MACE-MPA-0 (machine-learned potential) run on cubic Cr2TlKF6 in Fm-3m, +3% biaxial (001) strain at constant perpendicular cell length (remark: doubtful: this method may have relaxed the cell to another structure than the given one) finished: E_strained − E_unstrained = -11.73 meV per atom, mean in-plane stress σ_∥ (positive = tensile) = 2.828 GPa
DFT (PBE) run on BaMnZn2 in P4/mmm, spins alternating (001) planes finished: a = 3.413 Å, c = 7.556 Å, mass per unit volume = 6.093 g/cm3, average nearest-neighbour interatomic distance = 2.832 Å
DFT (PBE) run on trigonal ordered Ge0.25Si0.75 in P3m1, in the SnSi3 lattice finished: average nearest-neighbour interatomic distance = 2.484 Å, average nearest-neighbor distance at the 4-coordinate Ge site = 2.513 Å
DFT (PBEsol) run on cubic KNbO3 (potassium metaniobate) in Pm-3m, +1% (001) biaxial strain finished: calculated bandgap = 1.46 eV
DFT-LDA run on monoclinic ordered Sn0.25Si0.75O2 in C2 finished: d_min(Si–first shell) = 1.612 Å, longest center-to-vertex distance in the Si coordination polyhedron = 1.630 Å
DFT-LDA run on 8H-zinc monosulfide, -2% (0001) biaxial strain finished: calculated bandgap = 2.42 eV; vs lab value: unstrained ZnS (8H, P63mc): band gap 3.83 eV
PBE+D3(BJ) run on GaS in P63mc finished: calculated minimum direct energy gap = 1.567 eV; vs lab value: GaS (hexagonal, P63/mmc): smallest direct gap 3.05 eV
B3LYP run on orthorhombic ordered Hf0.25Zr0.25Ti0.5O2 in C222, +1.5% (001) biaxial strain finished: calculated minimum direct energy gap = 4.068 eV
PBE+D3(BJ) run on trigonal ReTaS2Se2 in P3m1 finished: mass per unit volume = 8.567 g/cm3, average nearest-neighbour interatomic distance = 2.468 Å, a = 3.319 Å, c = 23.95 Å, average nearest-neighbor distance at the 6-coordinate Re site = 2.459 Å
DFT (PBE) run on ferroelectric lithium metaniobate, +1% uniaxial deformation along [1-100] (remark: doubtful) finished: electron effective mass = 1.43 m_0
DFT (PBEsol) run on trigonal ordered Cd0.75Zn0.25Se in P3m1, uniaxial [11-20] strain of +4.5%, laterally clamped finished: average nearest-neighbour interatomic distance = 2.584 Å, d_min(Cd–first shell) = 2.637 Å, longest center-to-vertex distance in the Cd coordination polyhedron = 2.661 Å
DFT (PBE) run on Hf2CoNi3Si4 in C222, -0.75% biaxial strain in the (001) plane finished: net magnetization = 0.09 μB per atom
MACE-MPA-0 (machine-learned potential) run on layered perovskite Ta2SrLi2O7 in I4/mmm finished: heat of formation = -2.96 eV/atom
revPBE run on trigonal ordered Mg0.25Cd0.75S0.5Se0.5 in P3m1 finished: cell volume per atom = 27.8 Å3/atom
DFT (PBEsol) run on HfSi3O8 in P2/m finished: directionally averaged hole effective mass (harmonic mean) = 1.608 m_0
PET-OMat-S (machine-learned potential) run on SnSi7 in Pm, -0.5% biaxial strain in the (001) plane finished: E_strained − E_unstrained = 0.589 meV per atom, mean in-plane stress σ_∥ (positive = tensile) = -0.859 GPa
LAK run on rhombohedral TlBiSe2 (thallium bismuth diselenide) in R-3m, at a pressure of 1.5 GPa finished: cell volume per atom = 31.2 Å3/atom
r2SCAN meta-GGA run on tetragonal TaK3O8 in I-42m, -1.5% (001) biaxial strain finished: cell volume per atom = 14.7 Å3/atom
r2SCAN meta-GGA run on cubic ordered PbHf0.5Zr0.5O3 in Fm-3m finished: heat of formation = -2.69 eV/atom
DFT-LDA run on tetragonal Sr4As2O in I4/mmm, +3% uniaxial deformation along [110] finished: calculated minimum direct energy gap = 1.133 eV
DFT (PBEsol) run on cubic cadmium monosulfide in F-43m finished: transverse acoustic velocity v_T in polycrystalline form = 1.905 km s⁻¹, Debye characteristic temperature from elastic data = 219.6 K; vs lab value: CdS (P63mc): transverse speed of sound 1.79 km/s; CdS (hexagonal, P63mc): Debye temperature 215 K
DFT-LDA run on tetragonal GeScSbTe4 in I-4m2, +1.5% uniaxial deformation along [001] finished: E_strained − E_unstrained = 2.265 meV per atom, uniaxial stress (tension positive) = 1.543 GPa
DFT (PBEsol) run on hexagonal Zr2N2S in P63/mmc finished: calculated minimum direct energy gap = 1.575 eV
SevenNet-l3i5 (machine-learned potential) run on tetragonal ordered Ge0.2Si0.8C in I-4 finished: heat of formation = -0.14 eV/atom
HSE06 hybrid DFT run on In4GaAlN6 in Cm finished: calculated minimum direct energy gap = 1.708 eV
PET-OMAD-S (machine-learned potential) run on Hf7V in P-6m2, +1% biaxial strain in the (0001) plane finished: E_strained − E_unstrained = 1.939 meV per atom, mean in-plane stress σ_∥ (positive = tensile) = 1.515 GPa
DFT (PBE) run on tetragonal Si5C3Ge2 in I-4m2 (remark: doubtful: the k-mesh, or the interpolation on it, may be too coarse) finished: density of states within about 0.2 eV of the Fermi energy = 0.161 states/eV per atom
PBE+D3(BJ) run on rhombohedral InTlS3 in R3m finished: cell volume per atom = 22.3 Å3/atom
r2SCAN meta-GGA run on orthorhombic ordered Ga0.75Al0.25P0.75Sb0.25 in Pmm2, in the Ga3AlAs3Sb lattice finished: directionally averaged hole effective mass (harmonic mean) = 0.174 m_0
RPBE run on cubic GaMg3N in Pm-3m finished: density of states within about 0.2 eV of the Fermi energy = 0.316 states/eV per atom, G_H = 48.67 GPa, polycrystalline Young's modulus (Hill) = 118.0 GPa, stiffness matrix element C11 = 116.4 GPa, stiffness matrix element C12 = 44.28 GPa, stiffness matrix element C44 = 59.48 GPa
WC run on tetragonal FeTiSr2O6 in P4/mmm finished: density of states within about 0.2 eV of the Fermi energy = 0.168 states/eV per atom, electron spin polarization in an energy window around E_F = -48.05 %, maximum local spin moment = 2.713 Bohr magnetons
DFT (PBEsol) run on hexagonal NiRh2Fe in P-6m2 (remark: doubtful) finished: heat of formation = 0.09 eV/atom